WSSe, 2D sheet, in-plane strain: -1.2%, biaxial | PBE | lowest optical phonon at the zone centre (negative if imaginary) 199.4 cm⁻¹